First-principles data

Compound & Space group & Case & Method & Remark & Result \\
\hline
La$_2$InTe & Cmcm & - & DFT (r2SCAN) & - & density 6.38 g/cm³; energy above competing phases 7 meV/atom; cohesive energy 4.39 eV/atom; states at Fermi level 0.61 per eV per atom \\
Zr$_2$O & P312 & - & DFT (PBEsol) & - & mean surface energy of the equilibrium shape 1.81 J/m²; share of the equilibrium shape on its main form of face 36 %; flatness of the equilibrium shape 1.052; elongation of the equilibrium shape 1; sphericity of the equilibrium shape 0.94; formation energy of a 5 nm particle -1.675 eV per atom \\
MnFe$_3$Al$_4$ & I4/mmm & - & DFT (r2SCAN) & - & largest atomic moment 3.19 μB; magnetisation 0.65 T; size of the spin polarisation at Fermi level 30 %; lead of parallel spins over the best other order -90 meV per magnetic atom \\
K3MnV2O8 & C2/m & - & r2SCAN+U & - & shear modulus 32 GPa; Young's modulus 80 GPa \\
Ti4GaSi7 & I-4m2 & (114) surface & DFT (r2SCAN) & - & surface energy 1.77 J/m2 \\
YCoAl$_2$ & Cmcm & (010) surface, non-spin-polarized & r2SCAN+rVV10 & - & surface energy 1.44 J/m2 \\
molybdenum hemicarbide & P-31m & (10-11) surface & RPA, on RPBE's structures & - & adsorption energy of CO in the RPA -2.01 eV \\
CaRu$_2$Al$_2$B & P4/mmm & (001) surface & DFT (r2SCAN) & - & surface energy 1.21 J/m2 \\
hexagonal antiperovskite Ba$_3$BiN & - & - & DFT (r2SCAN) & - & bulk modulus 27 GPa \\
TiSe3 & P21/m & - & r2SCAN+rVV10 & - & density 5.44 g/cm³; energy above competing phases 11 meV/atom; cohesive energy 4.22 eV/atom \\
Ag$_2$HgSiSe$_4$ & P1 & - & DFT (r2SCAN) & - & net magnetic moment 0.00 μB/atom \\
L12 Pt$_3$Cu & - & - & r2SCAN+rVV10 & - & density 18.90 g/cm³; energy above competing phases -17 meV/atom; cohesive energy 5.76 eV/atom; states at Fermi level 0.78 per eV per atom \\
Y$_5$Nb$_2$O$_{12}$ & C2/m & (001) surface & DFT (r2SCAN) & may be polar & surface energy 1.27 J/m2 \\
CdIn$_2$GeAs$_4$ & I-42m & (103) surface & r2SCAN+rVV10 & - & surface energy 0.76 J/m2 \\
Gd2Hg & I4/mmm & - & r2SCAN+rVV10 & - & bulk modulus 58 GPa \\
SrCd$_2$Cl$_6$ & Pbcn & - & r2SCAN+rVV10 & - & net magnetic moment 0.00 μB/atom \\